NaTlV2Cl8 (R-3); r2SCAN+U+rVV10; effective mass of electrons in the (001) plane: 9.2 m_0; electron mass parallel to the c-axis: 9.4 m_0
TlY(BO3)2 (R-3); DFT-r2SCAN; effective mass of electrons in the (001) plane: 0.69 m_0; electron mass parallel to the c-axis: 1.8 m_0
MgTeO4 (Cmmm); DFT-r2SCAN; a-axis electron effective mass: 0.27 m_0; electron mass parallel to the c-axis: 0.29 m_0; electron effective mass along b: 0.51 m_0
La2SnBr8 (C2/m); r2SCAN+rVV10; electron effective mass along b: 1.9 m_0; effective mass m_n* for electrons 32° away from the c axis: 2.6 m_0; electron effective mass along an axis tilted 13 degrees from [101]: 4.5 m_0